Calculated properties

* clean tungsten (110) surface, bis(acetylacetonato)dioxomolybdenum adsorbed on a full inhibitor layer of acetic acid (bound by AcOH → C2H3O2* + ½ H2; 7.4 per nm²), less one molecule per cell,, 1.48 nm² supercell: r²SCAN+rVV10 closest approach of the molecule's O to any inhibitor H atom 2.04 Å, z(Mo, precursor) − z(top heavy atom, undisturbed layer) 2.7 Å, net molecular charge in the adsorbed state (Bader partitioning) -0.37 e
* bare Pt(111), reaction Ru(tmm)(CO)3 → Ru(tmm)(CO)2* + CO* (Ru(tmm)(CO)3 = tricarbonyl(trimethylenemethane)ruthenium) at a full inhibitor layer of butylphosphonic acid (bound by BuPO3H2 → PC4H10O3* + ½ H2; 4.8 per nm²), less one molecule per cell,, 1.67 nm² cell: rev-vdW-DF2//r²SCAN+rVV10 (remark: not checked against measurements; the reference layer relaxed to a lower form; the top may be a constrained point on the way into the layer) transition-state energy relative to the separated reactants 1.60 eV, ΔETS = ETS(with inhibitor) − ETS(without inhibitor), best site on each surface 4.60 eV